Simulation summary

Q: What does HISS give for orthorhombic BaPbTi2O6 (Pmm2)?
A: The volume is 12.5 Å³/atom.

Task: estimate the PBEsol result for a neutral aluminum vacancy in cubic Ti6Al2N (Fm-3m) (36-atom cell).
Answer: electronic density of states near the Fermi level (within about 0.4 eV) 1.095 states/eV per atom

Task: estimate the r²SCAN result for a neutral strontium antisite on the lithium site in tetragonal Li2SrSnSe4 (I-42m) (32-atom cell, from the pure elements).
Answer: E_form 0.03 eV

Task: estimate the r2SCAN+rVV10 result for substitutional sodium on the platinum site (site 3 of 3) in tetragonal Pt3Al (P4/mbm) (8.33% Na).
Answer: electronic density of states near the Fermi level (within about 0.4 eV) 0.433 states/eV per atom

Task: estimate the PBEsol result for a (100)-oriented surface of tetragonal ScPd2In7 (I4/mmm) (6.8 Å film).
Answer: electronic density of states near the Fermi level (within about 0.2 eV) 0.632 states/eV per atom

Q: What does r2SCAN+rVV10 give for a (100)-oriented surface of orthorhombic Cd4ZnS4Te (Imm2) (8.3 Å film)?
A: The surface energy γ is 0.49 J/m².

Task: estimate the r²SCAN result for orthorhombic La3AlO (Cmcm).
Answer: electronic density of states near the Fermi level (within about 0.2 eV) 0.838 states/eV per atom

Task: estimate the GFN1-xTB (tight binding) result for a neutral arsenic vacancy (3-fold site) in trigonal AlB3P2As2 (P3m1) (32-atom cell).
Answer: electronic density of states near the Fermi level (within about 0.4 eV) 0.054 states/eV per atom

Task: estimate the r²SCAN result for tetragonal TiRh4Al5 (P4/mmm).
Answer: electronic density of states near the Fermi level (within about 0.2 eV) 0.317 states/eV per atom

Q: What does LDA give for a neutral selenium vacancy (site 1 of 2) in tetragonal YScCu2O2Se2 (P4mm) (32-atom cell, from the pure elements) (remark: doubtful: it includes the strain energy of another functional's geometry)?
A: The E_form is 2.57 eV.

Q: What does r²SCAN give for the (100) surface of TiAgIn (C2/m) (21.4 Å film)?
A: The electronic density of states near the Fermi level (within about 0.2 eV) is 0.524 states/eV per atom, the spin polarisation near the Fermi level is 21.38 % and the largest single-site spin moment (m_max) is 1.247 μB.

Q: What does rev-vdW-DF2 give for a neutral Pt-on-Se antisite (site 4 of 6) in Hf4PtSe6Te4 (P3m1) (45-atom cell, from the pure elements) (remark: doubtful: it includes the strain energy of another functional's geometry)?
A: The E_form is 1.85 eV.

Task: estimate the PBEsol result for a neutral ruthenium antisite on the platinum site in monoclinic Ru2PtAg (Cm) (36-atom cell).
Answer: electronic density of states near the Fermi level (within about 0.4 eV) 0.884 states/eV per atom

Q: What does PBEsol give for a neutral antimony vacancy in tetragonal La2YSb2 (P4/mbm) (30-atom cell)?
A: The electronic density of states near the Fermi level (within about 0.4 eV) is 1.028 states/eV per atom.

Q: What does r²SCAN give for substitutional germanium on the niobium site in monoclinic TlNbOF4 (C2) (1 in 4)?
A: The M_tot per cell is 1 μB and the largest single-site spin moment (m_max) is 0.751 μB.

Q: What does LDA give for monoclinic Sc3AsTe (P21/m) (remark: doubtful: it includes the strain energy of another functional's geometry)?
A: The formation energy from the elements is -1.11 eV per atom.